{"formula": "orthorhombic RbIO3 (rubidium iodate)", "sg": "Pmn21", "xc": "DFT (r2SCAN)", "energy separation between the two highest valence bands [eV]": 0.71}